DFT results

We ran PBEsol, quasi-harmonic to first order on AsTe (Fm-3m) and found that its mean linear thermal expansion at 300 K by PBEsol is 19.5 10⁻⁶/K, its mean Grüneisen parameter at 300 K by PBEsol is 2.50 and its thermal pressure coefficient at 300 K by PBEsol is 4.10 MPa/K.